We ran LAK on N_O in the TiN(001)/m-HfO2(010)/TiN(001) stack with 7.5 excess O per nm² (interface #1, 10.0 Å from the electrode's outermost atomic layer, in the monoclinic phase of HfO2, CN = 3 (Hf), 9.4×10¹³/cm²) (remark: one site in one model; not checked against measurements) and found that its defect formation energy, EF set by the metal electrode, μ from the total energies of the N2 and O2 molecules is 4.44 eV.